We ran HSE06 hybrid DFT on Zr4InC2S(11-20) surface (P-6m2) (6.7 Å film) and found that its DOS near E_F (about ±0.2 eV) is 0.392 states/eV per atom.